Calculated properties

Formula & Symmetry & Case & Theory & Remark & Result & lab value \\
\hline
SiAs$_4$Te$_7$ & No. 164 & - & r2SCAN+rVV10 & - & density 6.17 g/cm³; energy above competing phases 73 meV/atom; cohesive energy 2.84 eV/atom & - \\
MgMo3O6 & Pc & - & r2SCAN+U & - & magnetic moment 0.00 μB/atom & - \\
Zn$_2$Ga$_2$O$_5$ & No. 74 & - & r2SCAN meta-GGA & - & magnetic moment 0.00 μB/atom & - \\
KLiO$_2$ & No. 67 & - & r2SCAN meta-GGA & - & volume 12.4 Å³/atom & - \\
Tl$_2$SnS$_2$ & No. 70 & - & GGA-PBEsol & - & calculated band gap 0.00 eV & - \\
Co2Ni3In & P-3m1 & - & r2SCAN meta-GGA & - & formation energy -0.03 eV/atom & - \\
CuMgFeO$_3$ & No. 156 & - & r2SCAN+U & - & largest atomic moment 4.02 μB; magnetisation 0.00 T; lead of parallel spins over the best other order -8 meV per magnetic atom & - \\
FeTaO$_4$ & No. 8 & - & r2SCAN meta-GGA & - & volume 12.7 Å³/atom & - \\
quadruple perovskite CaCu$_3$Fe$_4$O$_{12}$ & No. 204 & - & r2SCAN+U & - & formation energy -1.45 eV/atom & - \\
Pb5HfO8 & P21212 & - & r2SCAN+rVV10 & - & volume 17.8 Å³/atom & - \\
monoclinic MoO2 & P21/c & (010) surface & r2SCAN meta-GGA & - & surface energy 1.68 J/m2 & - \\
farringtonite-type Co3(PO4)2 & P21/c & - & r2SCAN+U & - & density 3.80 g/cm³; energy above competing phases -46 meV/atom & density 3.8 g/cm³ (monoclinic) \\
HgIn$_2$Te$_3$I$_2$ & No. 5 & - & r2SCAN+rVV10 & - & volume 37.7 Å³/atom & - \\
CuFeCrO$_3$ & No. 63 & - & r2SCAN+U & - & volume 9.9 Å³/atom & - \\
Fe$_8$GaGe$_2$ & No. 71 & - & r2SCAN meta-GGA & - & shear modulus 39 GPa; Young's modulus 107 GPa & - \\
MgB$_{12}$H$_9$ & No. 12 & (11$\bar{1}$) slab & r2SCAN meta-GGA & may be polar & surface energy 0.69 J/m2 & - \\